Task: estimate the r²SCAN result for Ta2RuPd in P4/mmm.
Answer: D(EF) with spin-orbit interaction 0.71 per eV per atom